Calculated properties

compound & space group & theory & result \\
\hline
Mn3GaO6 & Ia-3 & r²SCAN+U & largest atomic moment 3.33 μB; magnetisation 0.00 T; lead of parallel spins over the best other order -15 meV per magnetic atom \\
Mn(CN)2 & P-43m & r2SCAN & density 1.58 g/cm³; energy above competing phases 368 meV/atom; cohesive energy 5.49 eV/atom \\